PrBi2O4I in P4/mmm, neutral I vacancy, 32-atom cell, from the pure elements; r²SCAN; E_f: 2.56 eV
Al2B2PSb3 in P1; r²SCAN; lattice parameter along the a axis: 3.900 angstrom; b lattice parameter: 6.872 angstrom; lattice parameter c: 7.342 angstrom; crystal density: 4.578 g/cm^3; mean nearest-neighbor separation: 2.277 angstrom; mean bond length at the Sb site for 4-fold coordination: 2.471 angstrom
YMoO3 in Pnma, No. 62, (100)-oriented surface, 11.8 Å thick; PBEsol (remark: not the ground state); DOS within ~0.2 eV of E_F: 0.520 states/eV per atom; largest local spin magnetic moment μ_spin: 0.000 μB
ZnCdHg2Te4 in Cm, No. 8; r²SCAN (remark: doubtful: it includes the strain energy of another functional's geometry); E_f: -0.36 eV atom⁻¹
Pd3AuSn6 in R-3m, No. 166, (11-20)-oriented surface, 6.6 Å thick; PBEsol; WF: 4.40 eV
Mn3Ru3ZnP4 in P-6m2, As substituting for P (9-fold site), 1 in 12; r²SCAN+rVV10; DOS within ~0.4 eV of E_F: 0.444 states/eV per atom; spin polarisation near the Fermi level: -13.05 %; total spin magnetic moment of the cell: 27.69 μB; largest local spin magnetic moment μ_spin: 3.182 μB
In2Ga2SSe3 in Pm; PET-OMat-S+D3(BJ) (machine-learned potential); softest optical mode frequency at q = 0 (negative if unstable): 45.78 cm-1
Hf2CrRh in P4/mmm, (110) surface, 4.5 Å film; PBEsol; surface formation energy: 2.11 J m⁻²
BaNb2O6 in C2/m, (010) surface, 7.8 Å film; HISS (remark: doubtful: it includes the strain energy of another functional's geometry); surface formation energy: 0.72 J m⁻²
TaMn2B4 in Immm, No. 71, (010)-oriented surface, 7.8 Å thick; vdW-DF2; magnetic moment per atom: 0.49 μB/atom
BaSr2Zn in C2/m, No. 12, neutral Zn monovacancy, 32-atom supercell, referenced to the pure elements; r²SCAN+D3(BJ)-ATM; E_f: 0.71 eV
GeSbSe in C2/m, No. 12, 2D form, 2L; LDA; electron affinity χ: 4.56 eV
CoNi5Cu4 in P4/mmm, No. 123, (110)-oriented surface, 3.5 Å thick; HSE06 (remark: doubtful: it includes the strain energy of another functional's geometry); surface formation energy: 1.27 J m⁻²
Cu3SbSe4 in I-42m, No. 121, Sb-site P, substitution level 1/4; r²SCAN; DOS within ~0.4 eV of E_F: 0.285 states/eV per atom
Ba3Au in R-3m, No. 166, (11-20)-oriented surface, 6.9 Å thick; r²SCAN; WF: 2.36 eV
In3GaAs4 in Amm2, No. 38; r²SCAN; InAs–GaAs mixing energy (P42/mnm endmembers as reference): 18.15 meV/atom
CoAl7 in P2/m, No. 10; r²SCAN; DOS within ~0.4 eV of E_F: 0.430 states/eV per atom
Ga4Si2TeSe in I-4, No. 82; r²SCAN; average electron effective mass: 0.18 mₑ
SrLaAuIn in F-43m, No. 216, La-site Ba, substitution level 1/8; WC; DOS within ~0.4 eV of E_F: 0.684 states/eV per atom
Sr6Te3S2Se in C2, No. 5; HSE06; atomic volume: 33.0 Å^3/atom
AgRa2ReS2O4 in I4/mmm, No. 139; HSE06; computed band gap: 1.83 eV
Zr3CoGe2 in Pnma, No. 62; PET-OMat-S (machine-learned potential) (remark: without LO-TO splitting); highest Γ-point phonon frequency: 274 cm-1
LaPrLi2In10 in I4/mmm, No. 139; PBEsol; atomic volume: 24.1 Å^3/atom
Ca5GaGe2 in I4/mcm, No. 140, Ge-site Sb, substitution level 1/8; r²SCAN; DOS within ~0.4 eV of E_F: 0.555 states/eV per atom
Ca2NbPt3Ge4 in P-4m2, No. 115, neutral interstitial H atom, 30-atom supercell, referenced to the pure elements; r²SCAN+SOC (remark: doubtful: it includes the strain energy of another functional's geometry); E_f: 0.26 eV
CaMg2Rh in Pnma, No. 62, (010)-oriented surface, 11.7 Å thick; r²SCAN; WF: 3.33 eV
Y2CuGa in Fm-3m, (110) surface, 9.9 Å film; optB88-vdW (remark: doubtful: it includes the strain energy of another functional's geometry); surface formation energy: 1.21 J m⁻²
PuPt2Si2 in P4/nmm, (100) surface, 8.4 Å film; LDA (remark: not the ground state); magnetic moment per atom: 1.05 μB/atom
Cu2HgSnSe2S2 in Fmm2, No. 42; PBEsol; atomic volume: 22.6 Å^3/atom
Fe4Co6Ni5Pd in P1, No. 1; EAM (force field); compression modulus: 157 GPa
Sc3ZrGa12 in P4/mmm, No. 123, Sc-site Nb (site 2 of 2), substitution level 1/6; r²SCAN+SOC (remark: doubtful: it includes the strain energy of another functional's geometry); substitution energy: 1.47 eV
Ca2HfThBr12 in Pmm2, No. 25, neutral Br monovacancy (site 8 of 8), 32-atom supercell, referenced to the pure elements; rVV10; E_f: 3.06 eV